formula	system	theory	shortest H-W distance [Å]	Bader charge of the H solute [e]	expansion normal to the boundary, relative to the clean one [Å]
H at the (114)[11̄0] Σ9 STGB of bcc W	interstitial, 1.17 solute atoms per nm²	r2SCAN meta-GGA	1.97	-0.44	0.01